DFT results

HSE06 on r2SCAN+rVV10 geometries run on polar orthorhombic (Pca21) HfO2 with Eu on 6.25% of the cation sites and compensating vacancies on 1.56% of the O sites, stress-free, one Hf30Eu2O63 SQS, homogeneous ferroelectric reversal, oxygen shifting across the cation planes via the Pbcm phase (remark: not checked against measurements) finished: ferroelectric switching barrier = 186.1 meV per formula unit
PBEsol run on wurtzite GaN with Mg on 25% of the cation sites and W on 8.33% of the cation sites, stress-free, one quasi-random Ga32Mg12W4N48 cell, uniform polarization reversal through the layered hexagonal structure (remark: not checked against measurements) finished: ferroelectric switching barrier = 239.1 meV per formula unit, total energy change on polarization reversal with the dopant configuration frozen = 17.6 meV per formula unit, Psp (half the switching charge along c) = 126.4 μC cm⁻²
LDA run on (Ga, Y)-codoped w-AlN with Ga on 16.7% and Y on 16.7% of cation sites, unstressed, one Al32Ga8Y8N48 SQS, uniform polarity inversion across the flat-layer hexagonal state (remark: not checked against measurements) finished: ferroelectric switching barrier = 223.5 meV per formula unit, total energy change on polarization reversal with the dopant configuration frozen = 1.4 meV per formula unit
LDA run on polar orthorhombic (Pca21) ZrO2 with Nd on 6.25% of the cation sites and compensating vacancies on 1.56% of the O sites, Zr30Nd2O63 SQS (one configuration), (111) film strained biaxially by 0%, collective polarization reversal, anions crossing the cation planes, Pbcm-mediated (remark: not checked against measurements) finished: ferroelectric switching barrier = 127.8 meV per formula unit, total energy change on polarization reversal with the dopant configuration frozen = 3.5 meV per formula unit, Psp (half the switching charge along c) = 66.0 μC cm⁻²
HSE06 on r2SCAN+rVV10 geometries run on wurtzite AlN with Be on 8.33% of the cation sites and Ti on 8.33% of the cation sites, stress-free, one quasi-random Al40Be4Ti4N48 cell, uniform polarization reversal through the layered hexagonal structure (remark: not checked against measurements) finished: ferroelectric switching barrier = 158.3 meV per formula unit
PBEsol run on polar orthorhombic (Pca21) ZrO2 with Mg on 6.25% of the cation sites and compensating vacancies on 3.12% of the O sites, (111)-oriented film at 0% biaxial strain, single Zr30Mg2O62 special quasirandom structure, lowest unconstrained polarization-switching path found for 32 formula units (remark: not checked against measurements) finished: ferroelectric switching barrier = 10.7 meV per formula unit
r2SCAN+rVV10 run on Hf0.5Zr0.5O2 in the polar orthorhombic Pca2_1 structure with N substituted on 3.12% and F on 3.12% of the anion sites, fully relaxed, one Hf16Zr16O60N2F2 SQS, uniform switching through the tetragonal P4_2/nmc structure (remark: not checked against measurements) finished: ferroelectric switching barrier = 65.1 meV per formula unit, total energy change on polarization reversal with the dopant configuration frozen = 0.8 meV per formula unit, Psp (half the switching charge along c) = 50.7 μC cm⁻²
r2SCAN run on polar orthorhombic (Pca21) ZrO2 with C on 1.56% of the anion sites and compensating vacancies on 1.56% of the O sites, stress-free, Zr32CO62 cell, uniform polarization reversal with oxygen crossing the cation planes, through Pbcm (remark: not checked against measurements) finished: ferroelectric switching barrier = 167.2 meV per formula unit, total energy change on polarization reversal with the dopant configuration frozen = 0.1 meV per formula unit, Psp (half the switching charge along c) = 75.0 μC cm⁻²
PBEsol run on Lu-doped wurtzite GaN with Lu on 33.3% of cation sites, (0001)-oriented film at +3% biaxial strain, single Ga32Lu16N48 special quasirandom structure, lowest unconstrained polarization-switching path found for 48 formula units (remark: not checked against measurements) finished: ferroelectric switching barrier = 58.9 meV per formula unit
LDA run on polar orthorhombic (Pca21) Hf0.5Zr0.5O2 with Sr on 3.12% of the cation sites and compensating vacancies on 1.56% of the O sites, (111) film at 0% biaxial strain, one quasi-random Zr16Hf15SrO63 cell, uniform polarization reversal through the tetragonal structure (remark: not checked against measurements) finished: ferroelectric switching barrier = 51.7 meV per formula unit, total energy change on polarization reversal with the dopant configuration frozen = 27.9 meV per formula unit, Psp (half the switching charge along c) = 51.2 μC cm⁻²
PBEsol run on (Ca, Hf)-codoped w-GaN with Ca on 8.33% and Hf on 8.33% of cation sites, (0001)-oriented film at 0% biaxial strain, single Ga40Ca4Hf4N48 special quasirandom structure, lowest unconstrained polarization-switching path found for 48 formula units (remark: not checked against measurements) finished: ferroelectric switching barrier = 87.7 meV per formula unit
PBEsol run on (Mg, Hf)-codoped w-Al0.75Sc0.25N with Mg on 8.33% and Hf on 8.33% of cation sites, stress-free, single Al28Sc12Hf4Mg4N48 special quasirandom structure, lowest-barrier path found without constraints for polarization reversal in 48 formula units (remark: not checked against measurements) finished: ferroelectric switching barrier = 16.6 meV per formula unit
PBEsol run on (Li, Si)-codoped w-AlN with Li on 2.08% and Si on 4.17% of cation sites, stress-free, single Al45Si2LiN48 special quasirandom structure, lowest-barrier path found without constraints for polarization reversal in 48 formula units (remark: not checked against measurements) finished: ferroelectric switching barrier = 85.5 meV per formula unit